| Compound | Case | Method | d(P-Si) of the new bond, product [angstrom] | d(C-Si) of the new bond, product [angstrom] |
|---|---|---|---|---|
| otherwise H-passivated Si(001)-2×1 surface | reaction PH2C(CH3)3(g) → PH2* + C(CH3)3* (dissociative adsorption) at neighbouring atoms of two dimers in one row (bare Si and bare Si), in-plane supercell area 2.36 nm² | r2SCAN+rVV10 | 2.29 | 1.93 |